Simulation summary

r2SCAN gives a two-dimensional crystal of Bi3 S3 Sb1 Te3 (remark: doubtful) a conduction band minimum below the vacuum level of 4.8 eV.